Within HSE06 ΔSCF on r2SCAN+rVV10 geometries, a surface O atom (bonded to 2 Hf, and to Hf of the adsorbate; 0.7 Å below the adsorbate-free surface's top heavy atom) beside the adsorbed product of the step O-H* + O-HfBr3* → (O)2HfBr2* + HBr (earlier: HfBr4 binds at O-H and loses Br as HBr) on hydroxylated m-HfO2(-111) with terminal and bridging OH coverages of 2.3 and 2.3 nm⁻² (θ = 0.76 nm⁻²) (remark: its lab check passed, but had no case like this; the product may have lower forms) is found to have a core-level O 1s binding energy (from the vacuum level of the adsorbate-free surface, calibrated to one measured line) of 535.26 eV and a core-level O 1s binding-energy shift (relative to the substrate's own line) of 0.06 eV.

Within RPBE ΔSCF on r2SCAN+rVV10 geometries, a surface O atom (bonded to Ru, and to 2 Si of the adsorbate; 1.0 Å above the adsorbate-free surface's top heavy atom) beside reacted trisilylamine (split into H4NSi3 (on O and Ru) and 5 × H (on Ru)) on Ru(0001)-p(2×2)-O (θ = 1/4, hcp sites) (θ = 0.99 nm⁻²) (remark: its lab check passed, but had no case like this; other products may be lower) is found to have a core-level O 1s binding energy (from the Fermi level, calibrated to one measured line) of 531.18 eV.

Within PBEsol ΔSCF on r2SCAN+rVV10 geometries, a surface O atom (bonded to H and Si, and to Hf of the adsorbate; donating an H bond to O; level with the adsorbate-free surface's top heavy atom) beside the adsorbed product of the step O-HfCl3* + H2Se → O-HfCl2(SeH)* + HCl (earlier: HfCl4 binds at O-H and loses Cl as HCl) on SiO2(101) (α-cristobalite, single SiOH: 4.9 nm⁻²) (θ = 0.61 nm⁻²) (remark: its lab check passed, but had no case like this; the product may have lower forms) is found to have a core-level O 1s binding energy (from the vacuum level of the adsorbate-free surface, calibrated to one measured line) of 539.31 eV and a core-level O 1s binding-energy shift (relative to the substrate's own line) of 1.37 eV.

Within r2SCAN ΔSCF on r2SCAN+rVV10 geometries, a surface O atom (bonded to 2 Al; 0.9 Å below the surface's top heavy atom) of bare a-Al2O3 (remark: one small patch, and a learned potential made the glass) is found to have a core-level O 1s binding energy (from the vacuum level, calibrated to one measured line) of 536.95 eV, a core-level O 1s binding-energy shift (relative to the substrate's own line) of 0.08 eV, an initial-state part of the O 1s shift (relative to the substrate's own line) of -0.03 eV and a final-state (screening) part of the O 1s shift (relative to the substrate's own line) of 0.11 eV.

An O atom (in C3CoNO4; bonded to N, and to Si of the surface) of reacted Co(CO)3(NO) (inserted into a surface Si-Si bond) on H-terminated Si(100)-(2×1) (one H per dimer atom) (θ = 0.85 nm⁻²) was studied in PBEsol ΔSCF on r2SCAN+rVV10 geometries (remark: its lab check passed, but had no case like this; other products may be lower; less sure, as electrons probably drifted into a level that the hole pulls down), where its core-level O 1s binding energy (from the vacuum level of the adsorbate-free surface, calibrated to one measured line) equals 536.59 eV.

hydroxylated wurtzite ZnO(10-10), with 3.0 terminal OH, 3.0 bridging OH and 3.0 H2O per nm² was studied in HSE06 ΔSCF on r2SCAN+rVV10 geometries, where its core-level O 1s binding energy (interior line, about 6 Å deep, from the vacuum level, calibrated to one measured line) equals 534.95 eV.

Within PBEsol ΔSCF on r2SCAN+rVV10 geometries, an O atom (bonded to 3 Mo of the surface) of reacted SOCl2 (split into S (on Mo), O (on Mo) and 2 × Cl (on Mo)) on bare Mo(110) slab (θ = 0.89 nm⁻²) (remark: other products may be lower) is found to have a core-level O 1s binding energy (from the Fermi level, calibrated to one measured line) of 530.48 eV.